Computed values

PBEsol on rescaled r²SCAN geometries predicts that cleavage along a (111) plane doped with Ni at Co sites in CoSi<sub>2</sub> (cobalt disilicide) [Fm-3m] (CaF2-type structure, Ni areal density 2.05 nm⁻² or 1 per 4 in-plane primitive cells, neutral supercell, cut between layers spaced 1.53 Å, Si outermost on both faces) (remark: not checked against measurements) has a change in rigid work of separation per Ni atom relative to the pure crystal of -0.21 eV, a peak cohesive stress in unrelaxed cleavage, approximated by the stress at r2SCAN's peak-stress opening of 28.8 GPa and an estimated change in peak cohesive stress (σ<sub>max</sub> − σ<sub>max</sub>,pure)/σ<sub>max</sub>,pure at the r2SCAN peak-traction opening of -1.1 %.